Calculated properties

DFT (LDA) run on tetragonal MgPt2In [I4/mmm] finished: formation energy = -0.71 eV/atom